Computed values

Q: What does RPBE//rev-vdW-DF2 give for the reaction Ru(CH2CHCHCH2)(PhEt)* → Ru(CH2CHCHCH2)* + PhEt* on Ru(0001) (PhEt: ethylbenzene)?
A: The activation barrier relative to the adsorbed reactant is 0.08 eV and the energy of the activated complex relative to the reactant in the gas phase is -0.32 eV.

Q: What does scalar-relativistic PBE0 give for an isolated pair of neutral Nb and Hg atoms (lowest electronic state found, relative to the separate atoms) (remark: not checked against measurements)?
A: The interaction energy at a separation of 0.35 Å is 10967.2 eV, the interaction energy at a separation of 0.4 Å is 7545.9 eV, the interaction energy at a separation of 0.45 Å is 5270.0 eV, the interaction energy at a separation of 0.5 Å is 3753.6 eV, the interaction energy at a separation of 0.6 Å is 2054.8 eV and the interaction energy at a separation of 0.7 Å is 1200.0 eV.

Q: What does r²SCAN+rVV10 give for Si2Cl6/TiN(100), clean surface (coverage 0.86 per nm², intact) (remark: partly dissociated, with a bond stretched by over 18%)?
A: The shortest Si(adsorbate)-Ti(surface) bond length is 2.70 Å, the shortest Cl(adsorbate)-Ti(surface) bond length is 2.43 Å, the shortest Si(adsorbate)-N(surface) bond length is 1.84 Å, the maximum adsorption-induced Si–Si bond length change is 0.475 Å and the largest change in Si-Cl bond length on adsorption is 0.441 Å.

Q: What does DFT-r2SCAN give for layered hexagonal AlN co-doped with 4.17 cat% Sr and 4.17 cat% Sn, held flat (stress-free, one quasi-random Al44Sr2Sn2N48 cell) (remark: not checked against measurements)?
A: The a-axis lattice parameter is 3.345 Å and the c-axis length is 4.262 Å.

Q: What does PBE0-D3(BJ)//ωB97X-D3(BJ) give for the gas-phase dissociation Ir(allyl)(CO) → Ir(CO) + allyl (remark: not checked against measurements)?
A: The 0 K bond dissociation energy is 2.95 eV.

Q: What does DFT-PBEsol give for w-GaN:Sc with Sc at 41.7% of cation sites ((0001) film at +1% biaxial strain, one quasi-random Ga28Sc20N48 cell, uniform polarization reversal through the layered hexagonal structure)?
A: The P_s = ΔP/2 along the c axis is 105.4 μC/cm².

Task: estimate the ωB97M-V//r²SCAN+rVV10 result for the reaction O-H* + Ru(tmm)(CO)3 → O-Ru(CO)3(tmm·H)* (Ru(tmm)(CO)3 = tricarbonyl(trimethylenemethane)ruthenium) at a full inhibitor layer of acetic acid (bound by AcOH + OH* → C2H3O2* + H2O; 4.1 per nm²), less one molecule per cell, on amorphous TiO2 film surface with an areal OH density of 4.1/nm² (1.46 nm² cell) (remark: not checked against measurements; one patch of a glass that a learned potential made).
Answer: transition-state level, with the zero of energy at the separated reactants 0.46 eV, activation energy from the adsorbed state 1.28 eV and energy of the adsorbed products relative to the separated reactants -1.15 eV

Q: What does RPBE give for the asymmetric 48.9° grain boundary (1 -4 0)/(-10 -2 7) (Σ51) in bcc W (remark: not checked against measurements)?
A: The specific grain boundary energy is 2.6 J/m^2.

Q: What does transition-state theory on rev-vdW-DF2//r²SCAN+rVV10 give for the reaction [C2H3O2]* + Hf(NMe2)4 → NMe2* + [C2H3O2]Hf(NMe2)3 (Hf(NMe2)4 = tetrakis(dimethylamido)hafnium) at a full inhibitor layer of acetic acid (bound by AcOH + OH* → C2H3O2* + H2O; 3.4 per nm²), less one molecule per cell, on OH-terminated a-WO3 (4.1 OH/nm²) as a model for tungsten native oxide (1.46 nm² cell, gas at 10 Pa) (remark: not checked against measurements; from a constrained structure, not a true saddle; may be too low, as electrons probably enter the slab's coarsely sampled conduction band; one patch of a glass that a learned potential made; with estimated vibrations)?
A: The base-10 logarithm of the unimolecular rate constant from the adsorbed state in s⁻¹ at 250 °C is -3.6.

Q: What does r²SCAN + Kubo-Greenwood on PBEsol geometries give for antisite disorder in Pd2Si (P-62m) (long-range order parameter 0.76, where 1 is ordered and 0 random, atoms at rest, averaged over directions) (remark: not checked against measurements; part may come from the host's own distortion; the lattice partly rebuilt itself on relaxing; a cell changed shape, which a film might not allow; not fully relaxed)?
A: The ρ_0 is 136 uOhm cm.

Q: What does DFT-r2SCAN give for interstitial H in amorphous In-Ga-Zn-O with an In:Ga:Zn atomic ratio of 2:1:2 (charge +1, as a hydroxyl whose O is bonded to Ga at 1.98 Å, In at 2.24 Å, In at 2.31 Å, with the next O 1.47 Å from H) (remark: a learned potential made the glass; this method's wavenumbers just missed their lab check)?
A: The harmonic O–H bond-stretching wavenumber is 2430 cm-1, the O–H distance is 1.031 Å and the Bader charge on H is 0.64 e.

Q: What does r²SCAN with semicore states give for an O atom (bonded to 2 Ga and 2 Zn at 1.94 to 2.08 Å) in amorphous InGaZnO4 (defect-free, quenched sample 6) (remark: such values missed their lab check; a learned potential made the glass)?
A: The ¹⁷O quadrupole coupling C_Q (eQV_zz/h) is -1.89 MHz.